We ran one-shot HSE06 on r2SCAN+rVV10 orbitals and geometries on a substrate-free ZrO₂ film 8 cation layers thick, cut parallel to the (110) plane of the monoclinic P21/c crystal (after adsorption of 1 NH₃ per 39 Å² on each of the two surfaces) (remark: this method missed its lab check; sensitive to the arrangement of H; the k-mesh can miss a band edge) and found that its average bulk-referenced IP of the two surfaces is 5.61 eV.